Computed values

compound	symmetry	system	theory	remark	result
MnPd6In	P4/mmm	Pb substituting for In (PbIn), site fraction 1/4	r2SCAN	-	density of states within about 0.4 eV of the Fermi level 0.716 states/eV per atom; spin polarisation near the Fermi level -5.80 %; net spin moment of the cell 18.75 μB; largest spin moment on one atom 4.237 μB
AgInSO	P2/m	-	SevenNet-l3i5 (machine-learned potential)	-	volume 18.3 Å³ per atom
Pt2Au2Cu3	P-1	Zn substituting for Au (ZnAu), site fraction 1/8	r2SCAN	-	substitution energy -0.80 eV
calcium thiosilicate	Fddd	Y substituting for Ca (YCa), site fraction 1/8	LDA	doubtful	net spin moment of the cell 0.082 μB; largest spin moment on one atom 0.036 μB
Mg2Si	Fm-3m	Zr substituting for Mg, 1 in 32	PET-OMat-S (machine-learned potential)	-	substitution energy 0.00 eV
(101)-oriented Ti2Cr surface	I4/mmm	film thickness 5.8 Å	TM	doubtful: it includes the strain energy of another functional's geometry	surface energy 2.80 J/m²
Sc3HfAl8	Cm	neutral vacancy on the Al sublattice (VAl) (site 4 of 4), supercell of 36 atoms	r2SCAN	-	density of states within about 0.4 eV of the Fermi level 0.549 states/eV per atom
(11-20)-oriented AuIn2Sn2Sb surface	R-3m	film thickness 10.8 Å	r2SCAN	doubtful	density of states within about 0.2 eV of the Fermi level 0.492 states/eV per atom
UNi4In	F-43m	Cd substituting for In, 1 in 4	PBEsol	doubtful	density of states within about 0.4 eV of the Fermi level 1.770 states/eV per atom; net spin moment of the cell 0.000 μB
orthorhombic MgSiN2	Pna21	Y substituting for Mg, 1 in 8	PBEsol	-	net spin moment of the cell 0.926 μB
In2GaAs2Sb	P-3m1	-	HSE03	-	density of states within about 0.4 eV of the Fermi level 0.408 states/eV per atom
(110)-oriented Ba3ZnN2O surface	P4/mmm	film thickness 8.6 Å	SevenNet-0+D3(BJ) (machine-learned potential)	-	surface energy 0.47 J/m²
antimony selenoiodide	P2_1/c	Te substituting for I (TeI), site fraction 1/12	vdW-DF2	doubtful	net spin moment of the cell 0.451 μB; largest spin moment on one atom 0.253 μB
Ti4P3	I-43d	neutral P self-interstitial (P_i), supercell of 28 atoms	PBEsol+DMFT	-	largest lasting moment of a d shell in the paramagnet 0.129 μB; largest instantaneous moment of a d shell 1.634 μB
In5AlN5As	P1	Cd substituting for In (CdIn) (site 3 of 5), site fraction 1/10	PBEsol+D3(BJ)	doubtful: it includes the strain energy of another functional's geometry	substitution energy 0.84 eV
(101)-oriented LaPd4In2 surface	I4/mmm	film thickness 4.4 Å	optB88-vdW	-	density of states within about 0.2 eV of the Fermi level 0.610 states/eV per atom
InGa3Al3Sb7	P1	neutral vacancy on the Sb sublattice (VSb) (site 4 of 7), pure-element reservoirs, 28-atom supercell	LDA	-	defect formation energy 2.91 eV
InAu2Sb	P4/mmm	-	PBEsol	-	energy of formation -0.10 eV per atom
SrMnSi	-	(100) film, about 10 Å thick (on the ordered crystal's own axes)	PBEsol	-	lattice constant a 3.926 Å; lattice constant b 9.002 Å; mean distance to the nearest neighbour 2.557 Å; height between the outermost atoms 8.100 Å
Zr2Nb3Fe	R-3m	Ru substituting for Fe (RuFe), site fraction 1/4	AM05	doubtful: it includes the strain energy of another functional's geometry	substitution energy -0.75 eV
Ba3Au4	R-3	neutral vacancy on the Au sublattice (VAu) (site 3 of 3), 28-atom cell, Au-rich growth conditions	rev-vdW-DF2	doubtful: it includes the strain energy of another functional's geometry	defect formation energy 1.04 eV
Ga3Al5P5As3	Cm	neutral P vacancy (site 4 of 5), 32-atom cell, from the pure elements	r2SCAN	-	defect formation energy 4.49 eV
CaIn2SnBi2	Pmc21	(110) surface, 12.7 Å film	PBEsol	-	work function 3.28 eV
In3Ga2ScN6	Pmm2	-	PBEsol	-	energy of mixing from Ga5ScN6 and In5ScN6 in the Pmm2 structure 19.44 meV/atom; hole mass (harmonic mean over directions) 0.291 m_e
SnTeS4	P2/m	sheet, 4 layers	PBEsol+D3(BJ)	-	calculated band gap 0.70 eV
(110)-oriented MgLa2O4 surface	Cmce	film thickness 10.0 Å	v2-sregTM	-	electron affinity 1.58 eV
(11-20)-oriented NiPt surface	P3m1	film thickness 5.3 Å	LDA	-	work function 5.23 eV
Ca4Al6O13	I-43m	Ag substituting for Ca, 1 in 8	HSE06	-	calculated widest gap near the Fermi level 3.831 eV; calculated gap between filled and empty levels 0.958 eV; net spin moment of the cell 1 μB; largest spin moment on one atom 0.443 μB
Ir3Ge	I4/mcm	(101) surface, 4.4 Å film	PBEsol	-	surface energy 2.18 J/m²
TaW5Au2	P-4m2	-	PBEsol	-	volume 16.0 Å³ per atom
Y2FeIrGa4	Amm2	neutral Ir-on-Y antisite (IrY) (next to 2 Fe, 10 Ga, 3 Ir and 2 Y), supercell of 32 atoms	r2SCAN	not the ground state	density of states within about 0.4 eV of the Fermi level 0.483 states/eV per atom; spin polarisation near the Fermi level -15.89 %; net spin moment of the cell 9.552 μB; largest spin moment on one atom 2.654 μB
MnCr2TiSe6	R3	-	HSE06	-	calculated widest gap near the Fermi level 0.523 eV; calculated gap between filled and empty levels 0.523 eV; largest spin moment on one atom 4.393 μB